{"formula": "α-mercurous molybdate", "sg": "C2/c, #15", "xc": "r2SCAN+rVV10", "E_form [eV per atom]": -1.42}
{"formula": "Pb2GeTe3", "sg": "P3m1, #156", "xc": "MACE-MPA-0 (machine-learned potential)", "remark": "doubtful", "E_form [eV per atom]": -0.30}
{"formula": "B2NP", "sg": "P3m1, #156", "xc": "DFT-LDA", "E_form [eV per atom]": -0.58}
{"formula": "Pb2SeCTe5", "sg": "P3m1, #156", "xc": "SevenNet-0 (machine-learned potential)", "remark": "doubtful: it includes the strain energy of another functional's geometry", "E_form [eV per atom]": 0.42}
{"formula": "Ga4VNbSc2Sb4", "sg": "C222, #21", "xc": "rSCAN", "remark": "doubtful: it includes the strain energy of another functional's geometry", "E_form [eV per atom]": -0.26}
{"formula": "NbAlCSi", "sg": "R3m, #160", "xc": "optB88-vdW", "E_form [eV per atom]": -0.20}
{"formula": "HfTiTaN3 (hafnium titanium tantalum nitride)", "sg": "P3m1, #156", "xc": "PET-MAD-S 1.6 (machine-learned potential)", "E_form [eV per atom]": -1.65}
{"formula": "LiNa7O4 (lithium sodium oxide)", "sg": "C2/m, #12", "xc": "AM05", "remark": "doubtful: it includes the strain energy of another functional's geometry", "E_form [eV per atom]": -1.12}